{"compound": "Ti4Ni2P3", "space_group": "Amm2", "system": "neutral vacancy on the Ti sublattice (site 2 of 3), supercell of 36 atoms", "method": "DFT-r2SCAN", "mean outward shift of the defect site's first shell of neighbours [Å]": -0.040, "largest shift of a host atom [Å]": 0.074}
{"compound": "SrIn5", "space_group": "F-43m", "system": "neutral Sr antisite on the In site (6-fold site), supercell of 24 atoms", "method": "DFT-r2SCAN", "mean outward shift of the defect site's first shell of neighbours [Å]": 0.173, "largest shift of a host atom [Å]": 0.538}
{"compound": "MgLa2YCo", "space_group": "P4/mmm", "system": "neutral Co antisite on the La site, supercell of 30 atoms", "method": "DFT-r2SCAN", "mean outward shift of the defect site's first shell of neighbours [Å]": -0.198, "largest shift of a host atom [Å]": 0.455}
{"compound": "V3W3N4", "space_group": "P4mm", "system": "neutral N vacancy (site 3 of 4), 40-atom cell", "method": "DFT-r2SCAN", "mean outward shift of the defect site's first shell of neighbours [Å]": -0.116, "largest shift of a host atom [Å]": 0.315}
{"compound": "Hf4CN3", "space_group": "C2/m", "system": "neutral vacancy on the N sublattice (site 4 of 4), supercell of 48 atoms", "method": "DFT-r2SCAN", "mean outward shift of the defect site's first shell of neighbours [Å]": 0.020, "largest shift of a host atom [Å]": 0.035}
{"compound": "TaW2MoS8", "space_group": "Cm", "system": "neutral vacancy on the S sublattice (site 4 of 8), supercell of 24 atoms", "method": "r2SCAN+D3(BJ)", "mean outward shift of the defect site's first shell of neighbours [Å]": -0.107, "largest shift of a host atom [Å]": 0.146}
{"compound": "RhP3", "space_group": "Im-3", "system": "neutral P-on-Rh antisite, 32-atom cell", "method": "DFT-r2SCAN", "mean outward shift of the defect site's first shell of neighbours [Å]": 0.086, "largest shift of a host atom [Å]": 0.112}
{"compound": "Rh3Cu3S8", "space_group": "R-3m", "system": "neutral vacancy on the S sublattice (next to 2 Cu and 2 Rh), supercell of 28 atoms", "method": "DFT-r2SCAN", "mean outward shift of the defect site's first shell of neighbours [Å]": 0.198, "largest shift of a host atom [Å]": 0.549}